InGaN$_{2}$ in R$\bar{3}$m, (0001)-plane biaxial strain: -1% by PBEsol on HSE06 bands + spin-orbit coupling (remark: doubtful) -> 300 K hole mobility in the direction normal to the strained plane 74.39 cm² V⁻¹ s⁻¹
Al$_{2}$AsSb in P$\bar{4}$m2, (001)-plane biaxial strain: +1.5% by PBEsol on HSE06 bands + spin-orbit coupling (remark: doubtful) -> 300 K hole mobility in the direction normal to the strained plane 285.2 cm² V⁻¹ s⁻¹